First-principles data

compound	space group	system	experiment	method	net magnetic moment μ [Bohr magnetons per atom]
monoclinic Mn3Co2Ni7	P2/m	-	-	AM05	1.13
RuWO5	I4mm	-	-	PBEsol	0.13
orthorhombic FePtNi6	Cmcm	-	-	PBE	0.89
orthorhombic Co2Cu2Al	Imm2	-1.5% uniaxial strain along [100]	-	WC	0.49
tetragonal La2TiFeO6	P4/mmm	-	-	PBEsol	0.16
hexagonal NdFeCuSi3	P-6m2	-	-	PBE	0.52
rhombohedral TiZr2Al	R-3m	+1.6% uniaxial strain along [11-20]	-	PBE	0.00
tetragonal HfVO4	I-4m2	spins ferromagnetic	-	PBEsol	0.16
MnFeTa2O8	Cm	-	-	r2SCAN	0.08
FeCo2Ni	P4/mmm	-2% uniaxial strain along [100]	-	PBE	1.53
antiperovskite Cr3PtN	-	spins ferromagnetic	-	rSCAN	1.25
TaVSe5	Pm	-	-	PBE	0.10
monoclinic PbVP2O8	C2/c	-	-	r2SCAN	0.08
Cr2OsO6	P42/mnm	-	-	r2SCAN	0.00
trigonal Li4Ti3V2O12	P-3	-	-	r2SCAN	0.10
orthorhombic BaLaFe2O5	Pmma	-	-	PBE+U	0.11
LiNbO3-type manganese(II) titanate	-	-	-	vdW-DF-C09	0.00
hexagonal CaMg4Mn	P-6m2	-	-	PBE	0.64
cubic MnCoIn2	Fm-3m	at 3 GPa	-	LDA	1.04
monoclinic Na2NiTiO4	P2/m	+1.5% biaxial strain in the (100) plane	-	PBE	0.25
tetragonal Ca2FeTaO6	P4/mmm	-	-	HSE03	0.50
ilmenite-type MnNiO3	-	-1.6% biaxial strain in the (11-20) plane	unstrained MnNiO3 (R-3): saturation moment per atom 0.152 μB (0 K)	PBEsol	0.20
orthorhombic CaTiAsBr	Pmm2	-	-	revPBE	0.48
rhombohedral La2TiScO6	R-3	-	-	PBEsol	0.10